First-principles data

* tristrontium aluminate (I4/mmm): B3PW91 calculated minimum direct energy gap 4.166 eV; vs experimental value: Sr3Al2O6 (Pa-3): band gap = 6.3 eV
* BiBr3 (C2/m): HISS calculated minimum direct energy gap 3.742 eV
* ordered Si<sub>0.5</sub>Sn<sub>0.5</sub> (P6<sub>3</sub>mc), +1% biaxial strain parallel to (0001): HSE06 calculated minimum direct energy gap 0.757 eV, E<sub>strained</sub> − E<sub>unstrained</sub> 2.561 meV/atom, avg. in-plane stress (+ = tension) 1.490 GPa
* La<sub>2</sub>SeO<sub>5</sub> (Aem2), at 8 GPa: TPSSh calculated minimum direct energy gap 4.001 eV
* Mg<sub>4</sub>GeSiO<sub>8</sub> (P3m1): TPSS calculated minimum direct energy gap 4.051 eV
* SnSi<sub>5</sub> (Cmc2<sub>1</sub>): HSE06 calculated minimum direct energy gap 0.901 eV
* AgHgBiF<sub>6</sub> (P3): GW (G0W0@HSE06) calculated minimum direct energy gap 5.185 eV
* SrCaHf<sub>2</sub>O<sub>6</sub> (Imm2): HSE06 calculated minimum direct energy gap 5.760 eV
* CsMgAgTe<sub>2</sub> (I-4m2): LDA calculated minimum direct energy gap 1.665 eV
* RbC (Immm): PBE0 calculated minimum direct energy gap 5.198 eV
* ordered Cs<sub>0.5</sub>K<sub>0.5</sub>Br (R-3m), at 1 GPa: HSE12 calculated minimum direct energy gap 5.948 eV
* ordered In0.25Ga0.25Al0.5Sb (No. 115), P = 3 GPa: HSE06 calculated minimum direct energy gap 1.402 eV
* Mg<sub>2</sub>Cd<sub>2</sub>Zn<sub>2</sub>SO<sub>5</sub> (C2): HSE06 calculated minimum direct energy gap 1.930 eV
* SrPbSO6 (P312): DSH calculated minimum direct energy gap 4.517 eV
* LiNbRhTl (F-43m): r2SCAN calculated minimum direct energy gap 1.106 eV
* MgInGaTe<sub>2</sub>S<sub>2</sub> (P1): HSE06 calculated minimum direct energy gap 2.263 eV